TaTiBa₂O₆ (Fm3̄m, no. 225), at 4.5 GPa
functional: HSE06
electronic density of states near the Fermi level (within about 0.2 eV): 0.162 states/eV per atom

Mn2GeSe4 (I-42m)
functional: LDA
magnetic moment per atom: 0.0 Bohr magnetons per atom